Formula, Method, Result
ZnSe (110) on a KMgH3 (110) substrate, r2SCAN+rVV10 with HSE06 band edges, valence band offset E_v(ZnSe) − E_v(KMgH3) 1.41 eV; conduction band offset E_c(ZnSe) − E_c(KMgH3) 0.139 eV
Pnma YCuS2(100) on F-43m ZnS(110), r2SCAN+rVV10 with HSE06 band edges, valence band offset E_v(YCuS2) − E_v(ZnS) 0.491 eV; conduction band offset E_c(YCuS2) − E_c(ZnS) -0.262 eV
Ca2SiO4 (100) on a CaCl2 (010) substrate, r2SCAN+rVV10 with HSE06 band edges, valence band offset E_v(Ca2SiO4) − E_v(CaCl2) 0.878 eV; conduction band offset E_c(Ca2SiO4) − E_c(CaCl2) -0.237 eV
"Ag2BaS2 (10-11) on a Na3P (0001) substrate, fit 2", r2SCAN+rVV10 with HSE06 band edges, valence band offset E_v(Ag2BaS2) − E_v(Na3P) -0.779 eV; conduction band offset E_c(Ag2BaS2) − E_c(Na3P) 0.0503 eV
P-3m1 La2O2S(01-11) on Fm-3m NaCl(100), r2SCAN+rVV10 with HSE06 band edges, valence band offset E_v(La2O2S) − E_v(NaCl) 2.09 eV; conduction band offset E_c(La2O2S) − E_c(NaCl) -0.508 eV
cubic CdSe (111)A on a MoSe2 (0001) substrate, r2SCAN+rVV10 with HSE06 band edges, valence band offset E_v(CdSe) − E_v(MoSe2) 0.0538 eV; conduction band offset E_c(CdSe) − E_c(MoSe2) 0.0427 eV
tetragonal BaTiO3 (110) on a SnO2 (100) substrate, r2SCAN+rVV10 with HSE06 band edges, valence band offset E_v(BaTiO3) − E_v(SnO2) 0.580 eV; conduction band offset E_c(BaTiO3) − E_c(SnO2) 1.01 eV
rhombohedral Al2O3 (01-12) on an Al4CO4 (110) substrate, r2SCAN+rVV10 with HSE06 band edges, valence band offset E_v(Al2O3) − E_v(Al4CO4) -0.453 eV; conduction band offset E_c(Al2O3) − E_c(Al4CO4) 2.53 eV
RuSb2 (110) on a ZrSe3 (001) substrate, r2SCAN+rVV10 with HSE06 band edges, valence band offset E_v(RuSb2) − E_v(ZrSe3) -0.0331 eV; conduction band offset E_c(RuSb2) − E_c(ZrSe3) -0.458 eV
SiC (110) (F-43m) on a Ge (100) substrate, r2SCAN+rVV10 with HSE06 band edges, valence band offset E_v(SiC) − E_v(Ge) -1.70 eV; conduction band offset E_c(SiC) − E_c(Ge) -0.150 eV
K2PtS2 (011) on an InP (110) substrate, r2SCAN+rVV10 with HSE06 band edges, valence band offset E_v(K2PtS2) − E_v(InP) 0.666 eV; conduction band offset E_c(K2PtS2) − E_c(InP) 1.69 eV
cubic ZnS (110) on a Bi2OS2 (001) substrate, r2SCAN+rVV10 with HSE06 band edges, valence band offset E_v(ZnS) − E_v(Bi2OS2) -0.840 eV; conduction band offset E_c(ZnS) − E_c(Bi2OS2) 1.62 eV
"AgCuS (110) on a CuInSe2 (110) substrate, fit 2", r2SCAN+rVV10 with HSE06 band edges, valence band offset E_v(AgCuS) − E_v(CuInSe2) 0.791 eV; conduction band offset E_c(AgCuS) − E_c(CuInSe2) 1.18 eV
"BaMg2Sb2 (0001) on a GaAs (100) substrate, fit 3", r2SCAN+rVV10 with HSE06 band edges, valence band offset E_v(BaMg2Sb2) − E_v(GaAs) -0.248 eV; conduction band offset E_c(BaMg2Sb2) − E_c(GaAs) -0.388 eV
C2/m Ga2O3(100) on I-42d AgAlS2(101), r2SCAN+rVV10 with HSE06 band edges, valence band offset E_v(Ga2O3) − E_v(AgAlS2) -2.55 eV; conduction band offset E_c(Ga2O3) − E_c(AgAlS2) -1.57 eV
NaAlF4 (010) on a Ge (111) substrate, r2SCAN+rVV10 with HSE06 band edges, valence band offset E_v(NaAlF4) − E_v(Ge) -4.60 eV; conduction band offset E_c(NaAlF4) − E_c(Ge) 4.02 eV
cubic HfO2 (111) on a Te2O5 (10-1) substrate, r2SCAN+rVV10 with HSE06 band edges, valence band offset E_v(HfO2) − E_v(Te2O5) 0.155 eV; conduction band offset E_c(HfO2) − E_c(Te2O5) 2.25 eV
CaSb2O6 (10-12) on a Si (100) substrate, r2SCAN+rVV10 with HSE06 band edges, valence band offset E_v(CaSb2O6) − E_v(Si) -4.29 eV; conduction band offset E_c(CaSb2O6) − E_c(Si) -0.604 eV
BeTe (110) on a Sb2Se3 (100) substrate, r2SCAN+rVV10 with HSE06 band edges, valence band offset E_v(BeTe) − E_v(Sb2Se3) 0.757 eV; conduction band offset E_c(BeTe) − E_c(Sb2Se3) 1.80 eV
hexagonal BN (0001) on a GaP (110) substrate, r2SCAN+rVV10 with HSE06 band edges, valence band offset E_v(BN) − E_v(GaP) -1.30 eV; conduction band offset E_c(BN) − E_c(GaP) 2.01 eV
HfSiO4 (101) on a ZrSe3 (001) substrate, r2SCAN+rVV10 with HSE06 band edges, valence band offset E_v(HfSiO4) − E_v(ZrSe3) -1.17 eV; conduction band offset E_c(HfSiO4) − E_c(ZrSe3) 5.18 eV
BaS (100) on a Ga2Se3 (010) substrate, r2SCAN+rVV10 with HSE06 band edges, valence band offset E_v(BaS) − E_v(Ga2Se3) -0.948 eV; conduction band offset E_c(BaS) − E_c(Ga2Se3) 0.0614 eV
"Fm-3m CaF2(110) on R-3m NaLuS2(10-14), fit 2", r2SCAN+rVV10 with HSE06 band edges, valence band offset E_v(CaF2) − E_v(NaLuS2) -4.50 eV; conduction band offset E_c(CaF2) − E_c(NaLuS2) 1.74 eV
Lu2Ti2O7 (100) on a rhombohedral Al2O3 (01-12) substrate, r2SCAN+rVV10 with HSE06 band edges, valence band offset E_v(Lu2Ti2O7) − E_v(Al2O3) -0.579 eV; conduction band offset E_c(Lu2Ti2O7) − E_c(Al2O3) -4.50 eV
Zn2SnO4 (100) [spinel (110)] on a BeSe (110) substrate, r2SCAN+rVV10 with HSE06 band edges, valence band offset E_v(Zn2SnO4) − E_v(BeSe) -1.58 eV; conduction band offset E_c(Zn2SnO4) − E_c(BeSe) -2.10 eV
Mg2SiO4 (100) on a ZrSiO4 (110) substrate, r2SCAN+rVV10 with HSE06 band edges, valence band offset E_v(Mg2SiO4) − E_v(ZrSiO4) 2.53 eV; conduction band offset E_c(Mg2SiO4) − E_c(ZrSiO4) 2.82 eV
hexagonal CdS (11-20) on a monoclinic BiVO4 (11-1) substrate, r2SCAN+rVV10 with HSE06 band edges, valence band offset E_v(CdS) − E_v(BiVO4) 0.646 eV; conduction band offset E_c(CdS) − E_c(BiVO4) -0.301 eV
CdSiAs2 (110) on a GaAs (110) substrate, r2SCAN+rVV10 with HSE06 band edges, valence band offset E_v(CdSiAs2) − E_v(GaAs) -0.206 eV; conduction band offset E_c(CdSiAs2) − E_c(GaAs) -0.0584 eV
InGa3N4 (010) [wurtzite (11-20)] on a ZnO (11-20) substrate, r2SCAN+rVV10 with HSE06 band edges, valence band offset E_v(InGa3N4) − E_v(ZnO) 0.996 eV; conduction band offset E_c(InGa3N4) − E_c(ZnO) 0.662 eV
BeO (10-10) on a KLuS2 (10-14) substrate, r2SCAN+rVV10 with HSE06 band edges, valence band offset E_v(BeO) − E_v(KLuS2) -2.29 eV; conduction band offset E_c(BeO) − E_c(KLuS2) 4.02 eV
TiPtSn (100) on a Cu2ZnGeTe4 (001) substrate, r2SCAN+rVV10 with HSE06 band edges, valence band offset E_v(TiPtSn) − E_v(Cu2ZnGeTe4) 0.0530 eV; conduction band offset E_c(TiPtSn) − E_c(Cu2ZnGeTe4) 0.869 eV
MoSe2 (0001) on an Al4C3 (0001) substrate, r2SCAN+rVV10 with HSE06 band edges, valence band offset E_v(MoSe2) − E_v(Al4C3) -0.602 eV; conduction band offset E_c(MoSe2) − E_c(Al4C3) -1.34 eV